1. Ti-terminated 211 MAX-type Ti2AlC(0001) with a Zn(0001) overlayer: r2SCAN+rVV10 work of separation 3.57 J m-2, equilibrium interface separation deq 2.26 Å
2. tetragonal CuInS2(110) on top of cubic Si(110): r2SCAN+rVV10 work of separation 2.20 J m-2, shortest interatomic distance across the interface 2.23 Å, interface dipole -0.233 eV